Computed values

Within r2SCAN+rVV10, C₄H₁₂AuN (space group P4/nmm) is found to have a quadrupole coupling size (Au) of 3.01 MHz and a highest NQR line (Au) of 1.51 MHz.
intermetallic HfIrAl (space group Pnma) was studied in r2SCAN meta-GGA, where its quadrupole coupling size (Ir) equals 569 MHz and its highest NQR line (Ir) equals 328 MHz.